DFT results

Calculations on In3Ga2P5 (space group Imm2) with GGA-PBEsol yield a longitudinal speed of sound in a polycrystal of 5.216 km/s, a transverse speed of sound in a polycrystal of 2.909 km/s and an elastic Debye temperature of 338.4 K.

With MACE-MPA-0 (machine-learned potential), we obtain for Al$_2$As$_7$B$_2$In$_4$Sb (space group Cm, No. 8) a longitudinal speed of sound in a polycrystal of 4.410 km/s, a transverse speed of sound in a polycrystal of 2.218 km/s and an elastic Debye temperature of 254.7 K.

With GGA-PBEsol, we obtain for Fe2Pt3Al (space group Cmmm) a longitudinal speed of sound in a polycrystal of 4.867 km/s, a transverse speed of sound in a polycrystal of 2.530 km/s and an elastic Debye temperature of 352.6 K.

With MACE-MPA-0 (machine-learned potential), we obtain for AlCrFeHf (space group F$\bar{4}$3m, No. 216) a longitudinal speed of sound in a polycrystal of 5.266 km/s, a transverse speed of sound in a polycrystal of 3.069 km/s and an elastic Debye temperature of 416.6 K.

Calculations on ordered Mo$_3$Sb$_{0.5}$As$_{0.5}$ (space group Pm$\bar{3}$, No. 200) with SG4 yield a longitudinal speed of sound in a polycrystal of 6.090 km/s, a transverse speed of sound in a polycrystal of 3.144 km/s and an elastic Debye temperature of 420.1 K.

Calculations on F$_2$NiPd (space group R$\bar{3}$m, No. 166) with GGA-PBEsol yield a longitudinal speed of sound in a polycrystal of 3.352 km/s, a transverse speed of sound in a polycrystal of 1.617 km/s and an elastic Debye temperature of 233.7 K.

Calculations on ordered ZnSi$_{0.75}$Ge$_{0.25}$O$_3$ (space group P$\bar{1}$, No. 2) with GGA-PBEsol yield a longitudinal speed of sound in a polycrystal of 8.532 km/s, a transverse speed of sound in a polycrystal of 4.772 km/s and an elastic Debye temperature of 772.7 K.

With GGA-PBEsol, we obtain for FeGeOS (space group P212121) a longitudinal speed of sound in a polycrystal of 5.267 km/s, a transverse speed of sound in a polycrystal of 3.113 km/s and an elastic Debye temperature of 421.7 K.